DFT results

1. SrTaBr7 (P21/m): PET-MAD-S 1.6 (machine-learned potential) cell volume per atom 41.0 Å³/atom
2. Ru$_3$RhPt$_2$ (P3m1): DFT-r2SCAN unit cell dimension a 2.717 Å, c 13.31 Å, calculated density 15.54 g/cm³, avg. NN distance r$_{NN}$ 2.648 Å
3. YCu$_3$P$_2$ (P-3m1): rev-vdW-DF2 formation energy -0.60 eV atom⁻¹
4. Rb$_2$SnClBr$_5$ (I4mm): rev-vdW-DF2 (remark: doubtful) directionally averaged hole effective mass (harmonic mean) 1.058 mₑ
5. CuMo$_7$ (P4/mmm): DFT-PBEsol density of states within about 0.2 eV of the Fermi energy 0.851 states/eV per atom
6. Sr$_2$TiBiS$_6$ (R-3): MACE-MPA-0 (machine-learned potential) second-order elastic constant C$_{44}$ 7.57 GPa, Hill-averaged Poisson ratio 0.408, longitudinal wave speed c$_L$ in a polycrystal 4.046 km/s, v$_t$ (polycrystal) 1.596 km/s, elastic Debye temperature θ$_D$ 184.4 K
7. La2MnCo3P4 (P-4m2), on the lattice of La2MnIr3P4: HISS density of states within about 0.2 eV of the Fermi energy 0.199 states/eV per atom, spin polarization near E$_F$ -18.54 %, highest spin moment of any atom 4.388 μB
8. TiPdGe (Pnma), (100)-plane biaxial strain: -1.5%: vdW-DF3-opt1 density of states within about 0.4 eV of the Fermi energy 0.456 states/eV per atom
9. Mn3Al2Si (Cmmm): PBEsol+DMFT calculated bandgap 0.00 eV
10. Nb$_2$WReSe$_8$ (Pmm2): r2SCAN+rVV10 density of states within about 0.4 eV of the Fermi energy 0.369 states/eV per atom, spin polarization near E$_F$ -23.03 %, G$_{Hill}$ 31.37 GPa, polycrystalline Young's modulus (Hill) 77.31 GPa, highest spin moment of any atom 0.461 μB, Hill-averaged Poisson ratio 0.232
11. Hf$_3$TiC$_2$S$_2$ (P-6m2): PET-MAD-S 1.6 (machine-learned potential) bulk elastic modulus 162 GPa
12. Ir$_2$Co$_3$PtAl$_2$ (Pmmm), (001)-plane biaxial strain: -1%: DFT-HSE06 magnetic moment per atom 0.88 Bohr magnetons per atom